DFT results

Q: What does optB88-vdW//rev-vdW-DF2 give for adsorbed CH₃NH₂ on Ni/Si-terminated NiSi(111) (remark: the same calculation in rev-vdW-DF2 missed its lab check)?
A: The chemisorption or physisorption energy (negative if bound) is -1.45 eV and the ΔEf (vs. CH₄(g), NH₃(g), H₂(g)) is -0.42 eV.

Q: What does optB88-vdW//rev-vdW-DF2 give for Rh(CH2CHCH2)3 adsorbed on Al/Rh-terminated RhAl(110) (remark: the same calculation in rev-vdW-DF2 missed its lab check)?
A: The chemisorption or physisorption energy (negative if bound) is -0.82 eV and the ΔEf (vs. Rh(s), CH₄(g), H₂(g)) is 9.55 eV.